DFT results

When an O(i)^{0} center in cubic cesium manganese chloride (CsMnCl3) in Pm-3m (simulation box of 30 atoms) is calculated with r2SCAN meta-GGA, the M_tot per cell is 0.000 μB and the maximum site-projected spin moment is 4.521 μB. When a K(Mo) center in scheelite-type calcium molybdate in I4_1/a (1 out of 8) is calculated with DFT (PBEsol), the M_tot per cell is 3 μB and the maximum site-projected spin moment is 0.356 μB. When substitutional vanadium on the Sn site in wurtzite-stannite Ag2HgSnSe4 (1 out of 4) is calculated with WC, the M_tot per cell is 0.926 μB and the maximum site-projected spin moment is 1.145 μB. When N substituting for O (site 1 of 5) in CdZn7O8 in Pmm2 (1 in 16) is calculated with DFT (PBEsol) (remark: doubtful), the M_tot per cell is 0.233 μB and the maximum site-projected spin moment is 0.090 μB. When a Ru(Co) center (13-fold site) in tetragonal Ti5Co4Pd in P4/mmm (1 out of 16) is calculated with DFT (PBEsol) (remark: doubtful), the M_tot per cell is 9.566 μB. When a Ti(Ta) center in monoclinic gadolinium tantalate (GdTaO4) in P2/c (1 out of 4) is calculated with r2SCAN meta-GGA, the M_tot per cell is 27 μB and the maximum site-projected spin moment is 6.923 μB. We ran r2SCAN+D3(BJ) on a W(Ge) center in chalcopyrite zinc germanium arsenide in I-42d (1 out of 10) and found that its M_tot per cell is 2 μB and its maximum site-projected spin moment is 1.150 μB. When a V(O)^{0} center (site 1 of 2) in hexagonal CsRbLa2O4 in P-6m2 (simulation box of 32 atoms) is calculated with r2SCAN meta-GGA, the M_tot per cell is 0.000 μB and the maximum site-projected spin moment is 0.000 μB.